r2SCAN on r2SCAN+rVV10 geometries predicts that substitutional Y on the Zr site with a paired O vacancy at the 180° domain boundary on the (010) plane in polar Pca2₁ ZrO₂ (with the tetragonal pattern kept and the polar layers in register, charge +1, defect at (0, 0, 0) and (-0.25, -0.25, -0.25) of the non-polar parent's cell, 3-fold O site, one defect per 54 Å² of wall, wall moving with oxygen staying in its cation tetrahedron) (remark: not checked against measurements) has an intrinsic domain-wall motion barrier (no defect) for the same wall area of 0.056 eV. HSE06 on r2SCAN+rVV10 geometries gives H in place of O at the 180° domain wall on (010) in polar orthorhombic (Pca21) Hf0.5Zr0.5O2 (with the tetragonal pattern kept and the polar layers in register, cations ordered in planes that alternate along c, charge +1, defect at (0.25, 0.75, 0.25) of the non-polar parent's cell, 3-fold O site, one defect per 53 Å² of wall, wall moving with oxygen staying in its cation tetrahedron) (remark: not checked against measurements) an intrinsic domain-wall motion barrier (no defect) for the same wall area of 0.145 eV. r2SCAN+rVV10 predicts that a vacancy of O at the 180° domain wall on (010) in polar orthorhombic (Pca21) Hf0.5Zr0.5O2 (with the tetragonal pattern reversed and the polar layers in register, which is locally Pbca, cations ordered in planes that alternate along c, at +1% biaxial strain across the polar axis, charge +2, defect at (0.25, 0.25, 0.25) of the non-polar parent's cell, 4-fold O site, one defect per 53 Å² of wall, wall moving with oxygen crossing the cation plane) (remark: not checked against measurements) has an intrinsic domain-wall motion barrier (no defect) for the same wall area of 0.780 eV. r2SCAN+rVV10 predicts that Y in place of Hf at the 180° domain wall on (010) in polar orthorhombic (Pca21) Hf0.5Zr0.5O2 (with the tetragonal pattern kept and the polar layers in register, cations ordered in planes that alternate along c, charge -1, defect at (0, 0, 0) of the non-polar parent's cell, one defect per 53 Å² of wall, wall moving with oxygen staying in its cation tetrahedron) (remark: not checked against measurements) has an intrinsic domain-wall motion barrier (no defect) for the same wall area of 0.141 eV. r2SCAN on r2SCAN+rVV10 geometries predicts that substitutional Al on the Hf site with a paired O vacancy at the 180° domain boundary on the (010) plane in polar Pca2₁ HfO₂ (with the tetragonal pattern kept and the polar layers in register, charge +1, defect at (0, 0, 0) and (-0.25, -0.25, -0.25) of the non-polar parent's cell, 3-fold O site, one defect per 53 Å² of wall, wall moving with oxygen staying in its cation tetrahedron) (remark: not checked against measurements) has an intrinsic domain-wall motion barrier (no defect) for the same wall area of 0.282 eV. r2SCAN+rVV10 predicts that C dopant on the N sublattice at the (213̄0)-plane 180° domain wall in wurtzite AlN (an IDB* with a kink every 2½ cells, whose step moves those kinks, at +2% biaxial strain across the polar axis, charge -1, one defect per 82 Å² of wall) (remark: not checked against measurements) has an intrinsic domain-wall motion barrier (no defect) for the same wall area of 0.835 eV. r2SCAN+rVV10 gives substitutional Y on the Hf site with a paired O vacancy at the 180° domain boundary on the (010) plane in polar Pca2₁ HfO₂ (with the tetragonal pattern reversed and the polar layers in register, which is locally Pbca, charge +1, defect at (0, 0, 0) and (0.25, -0.25, -0.25) of the non-polar parent's cell, 3-fold O site, one defect per 53 Å² of wall, wall moving with oxygen crossing the cation plane) (remark: not checked against measurements) an intrinsic domain-wall motion barrier (no defect) for the same wall area of 0.826 eV. r2SCAN on r2SCAN+rVV10 geometries predicts that substitutional La on the Hf site with a paired O vacancy at the 180° domain boundary on the (100) plane in polar Pca2₁ HfO₂ (with the tetragonal pattern kept and the polar layers in register, charge +1, defect at (0.5, 0, 0.5) and (0.25, -0.25, 0.75) of the non-polar parent's cell, 3-fold O site, one defect per 51 Å² of wall, wall moving with oxygen staying in its cation tetrahedron) (remark: not checked against measurements; depends on the cell's width) has an intrinsic domain-wall motion barrier (no defect) for the same wall area of 0.321 eV. r2SCAN+rVV10 gives Be dopant on the Al sublattice at the (213̄0)-plane 180° domain wall in wurtzite AlN (an IDB* with a kink every 2½ cells, whose step moves those kinks, charge -1, one defect per 82 Å² of wall) (remark: not checked against measurements) an intrinsic domain-wall motion barrier (no defect) for the same wall area of 1.025 eV. r2SCAN+rVV10 gives an oxygen vacancy point defect sitting on the 180° wall between ferroelectric domains, wall plane (100), in the tetragonal phase of BaTiO₃ (with a and b clamped to SrTiO3, charge +2, defect at (0.5, 0, 0.5) of the non-polar parent's cell, one defect per 65 Å² of wall, wall moving held flat) (remark: not checked against measurements) an intrinsic domain-wall motion barrier (no defect) for the same wall area of 0.296 eV. r2SCAN on r2SCAN+rVV10 geometries gives substitutional Gd on the Hf site with a paired O vacancy at the 180° domain boundary on the (010) plane in polar Pca2₁ HfO₂ (with the tetragonal pattern reversed and the polar layers in register, which is locally Pbca, charge +1, defect at (0, 0, 0) and (0.25, -0.25, 0.25) of the non-polar parent's cell, 3-fold O site, one defect per 53 Å² of wall, wall moving with oxygen crossing the cation plane) (remark: not checked against measurements) an intrinsic domain-wall motion barrier (no defect) for the same wall area of 0.856 eV. PBEsol on r2SCAN+rVV10 geometries predicts that substitutional La on the Hf site with a paired O vacancy at the 180° domain boundary on the (100) plane in polar Pca2₁ Hf₀.₅Zr₀.₅O₂ (with the tetragonal pattern reversed and the polar layers in register, cations ordered in planes that alternate along c, charge +1, defect at (0, 0, 0) and (-0.25, -0.25, 0.25) of the non-polar parent's cell, 3-fold O site, one defect per 51 Å² of wall, wall moving with oxygen crossing the cation plane) (remark: not checked against measurements) has an intrinsic domain-wall motion barrier (no defect) for the same wall area of 0.116 eV. r2SCAN on r2SCAN+rVV10 geometries predicts that a proton bonded to O at the 180° domain wall on (010) in polar orthorhombic (Pca2₁) HfO₂ (with the tetragonal pattern reversed and the polar layers in register, which is locally Pbca, charge +1, defect at (0.25, 0.75, 0.25) of the non-polar parent's cell, 3-fold O site, one defect per 53 Å² of wall, wall moving with oxygen staying in its cation tetrahedron) (remark: not checked against measurements) has an intrinsic domain-wall motion barrier (no defect) for the same wall area of 2.063 eV. r2SCAN+rVV10 predicts that Al in place of Hf at the 180° domain wall on (010) in polar orthorhombic (Pca21) Hf0.5Zr0.5O2 (with the tetragonal pattern kept and the polar layers in register, cations ordered in planes that alternate along c, charge -1, defect at (0, 0, 0) of the non-polar parent's cell, one defect per 53 Å² of wall, wall moving with oxygen staying in its cation tetrahedron) (remark: not checked against measurements) has an intrinsic domain-wall motion barrier (no defect) for the same wall area of 0.141 eV. r2SCAN+rVV10 predicts that nitrogen substituted on the oxygen site at the 180° domain wall on (100) in ferroelectric Pca2_1 Hf₀.₅Zr₀.₅O₂ (with the tetragonal pattern kept and the polar layers in register, cations ordered in planes that alternate along c, charge -1, defect at (0.25, 0.25, 0.25) of the non-polar parent's cell, 4-fold O site, one defect per 51 Å² of wall, wall moving with oxygen staying in its cation tetrahedron) (remark: not checked against measurements; depends on the cell's width) has an intrinsic domain-wall motion barrier (no defect) for the same wall area of 0.281 eV. HSE06 on r2SCAN+rVV10 geometries gives molybdenum on the niobium sublattice at the 180-degree (112̄0) domain wall in R3c-phase LiNbO₃ (the Y wall, charge +1, defect at (0.5, 0.5, 0.5) of the non-polar parent's rhombohedral cell, one defect per 82 Å² of wall) (remark: not checked against measurements) an intrinsic domain-wall motion barrier (no defect) for the same wall area of 0.219 eV. PBEsol on r2SCAN+rVV10 geometries predicts that polar orthorhombic Pca2₁ HfO₂ with an O vacancy at the 180° domain wall on (010) (with the tetragonal pattern kept and the polar layers in register, charge +2, defect at (0.25, 0.25, 0.25) of the non-polar parent's cell, 4-fold O site, one defect per 53 Å² of wall, wall moving with oxygen staying in its cation tetrahedron) (remark: not checked against measurements) has an intrinsic domain-wall motion barrier (no defect) for the same wall area of 0.234 eV. HSE06 on r2SCAN+rVV10 geometries predicts that Fe in place of Ti paired with a vacancy of O at the 180° domain wall on (100) in tetragonal PbTiO3 (with a and b clamped to SrTiO3, charge +1, defect at (0.5, 0.5, 0.5) and (0.5, 0.5, 0) of the non-polar parent's cell, one defect per 65 Å² of wall, wall moving held flat) (remark: not checked against measurements; may not be converged with the cell's length) has an intrinsic domain-wall motion barrier (no defect) for the same wall area of 0.402 eV. LDA on r2SCAN+rVV10 geometries predicts that calcium on the lithium sublattice at the 180-degree (112̄0) domain wall in R3c-phase LiNbO₃ (the Y wall, charge +1, defect at (0.25, 0.25, 0.25) of the non-polar parent's rhombohedral cell, one defect per 82 Å² of wall) (remark: not checked against measurements) has an intrinsic domain-wall motion barrier (no defect) for the same wall area of 0.141 eV. LDA on r2SCAN+rVV10 geometries gives Hf dopant on the Al sublattice at the (112̄0)-plane 180° domain wall in wurtzite AlN (the armchair inversion boundary, charge +1, one defect per 107 Å² of wall, wall moving held flat) (remark: not checked against measurements) an intrinsic domain-wall motion barrier (no defect) for the same wall area of 1.946 eV. PBEsol on r2SCAN+rVV10 geometries predicts that Ca in place of Ga at the 180° domain wall on (10-10) in wurtzite GaN (the zigzag inversion boundary IDB*, charge -1, one defect per 99 Å² of wall, wall moving held flat) (remark: not checked against measurements) has an intrinsic domain-wall motion barrier (no defect) for the same wall area of 3.305 eV. HSE06 on r2SCAN+rVV10 geometries predicts that wurtzite GaN with a V_Ga–O_N pair at the 180° (101̄0) domain boundary (the zigzag inversion boundary IDB*, charge -2, defect at (0.333, 0.667, 0) and (0.333, 0.667, -0.5) of the non-polar parent's cell, one defect per 99 Å² of wall, wall moving held flat) (remark: not checked against measurements) has an intrinsic domain-wall motion barrier (no defect) for the same wall area of 3.425 eV. LDA on r2SCAN+rVV10 geometries gives F in place of O at the 180° domain wall on (010) in polar orthorhombic (Pca21) HfO2 (with the tetragonal pattern reversed and the polar layers in register, which is locally Pbca, charge +1, defect at (0.25, 0.25, 0.25) of the non-polar parent's cell, 4-fold O site, one defect per 53 Å² of wall, wall moving with oxygen crossing the cation plane) (remark: not checked against measurements) an intrinsic domain-wall motion barrier (no defect) for the same wall area of 0.840 eV. HSE06 on r2SCAN+rVV10 geometries predicts that gadolinium substituted on the hafnium site at the 180° domain wall on (100) in ferroelectric Pca2_1 Hf₀.₅Zr₀.₅O₂ (with the tetragonal pattern kept and the polar layers in register, cations ordered in planes that alternate along c, charge -1, defect at (0, 0, 0) of the non-polar parent's cell, one defect per 51 Å² of wall, wall moving with oxygen staying in its cation tetrahedron) (remark: not checked against measurements; depends on the cell's width) has an intrinsic domain-wall motion barrier (no defect) for the same wall area of 0.297 eV.